Calculated properties

[r2SCAN meta-GGA] tetragonal Fe2O(PO4) [I41md]: total magnetic moment per atom = 0.00 μB/atom
[DFT (PBE)] cubic ZnTe [P-43m]: total magnetic moment per atom = 0.00 μB/atom
[DFT (PBE)] Li15Mg2Ge2 [R-3m]: total magnetic moment per atom = 0.00 μB/atom
[r2SCAN+rVV10] wurtz-kesterite Ag2FeSiS4: total magnetic moment per atom = 0.00 μB/atom